DFT results

At the r2SCAN level, the Li-Al pair (Li<sub>Zn</sub>–Al<sub>Zn</sub>) in ZnSe (charge 0) (remark: such values missed their lab check, which had only other elements) shows an initial-state Zn 2p binding-energy shift from the perfect crystal (mean over 2 atoms 5.3 Å from the defect's centre) of -0.17 eV, an initial-state Zn 2p binding-energy shift from the perfect crystal (one atom 6.0 Å from the defect's centre, the lower in value of 2 sorts there) of -0.19 eV and an initial-state Zn 2p binding-energy shift from the perfect crystal (one atom 6.0 Å from the defect's centre, the higher in value of 2 sorts there) of 0.17 eV.